Calculated properties

1. V (Pm-3n, cubic): GGA-PBEsol D(E) averaged from about 0.2 eV below to about 0.2 eV above EF 1.370 states/eV per atom, arithmetic mean of the Voigt and Reuss shear moduli 34.61 GPa, isotropic Young's modulus in the Voigt–Reuss–Hill (VRH) scheme 98.07 GPa, elastic constant C11 240.7 GPa, elastic constant C12 174.3 GPa, elastic constant C44 35.59 GPa; vs lab value: V (Im-3m): Young's modulus = 127 GPa; V (cubic, Im-3m): shear modulus = 47.41 GPa (298 K)
2. BaAg2PtSi (I4mm, tetragonal): r2SCAN+rVV10 D(E) averaged from about 0.2 eV below to about 0.2 eV above EF 0.513 states/eV per atom